First-principles data

Compound & Space group & Theory & Result \\
\hline
potassium tetrabromozincate & No. 4 & r2SCAN+rVV10 and r2SCAN & elastic constant C$_{46}$ -0.8 GPa \\
SnHgRb$_2$Te$_4$ & I$\bar{4}$2m & r2SCAN+rVV10 and r2SCAN & elastic constant C$_{11}$ 33.7 GPa; elastic constant C$_{12}$ 12.8 GPa; elastic constant C$_{13}$ 10.3 GPa; elastic constant C$_{33}$ 48.1 GPa; elastic constant C$_{44}$ 10.8 GPa; elastic constant C$_{66}$ 11.2 GPa \\